Calculated properties

Within r2SCAN, for the best-conducting or the mean polarisation, Ni12Sn3Te2 in #107 (wavelength: 633, thickness: 10) (remark: above a zero of ε1 at 0.34 eV that is too damped to count) is found to have an Epl of the lowest plasmon mode (best-conducting or average polarization) of 16.92 eV.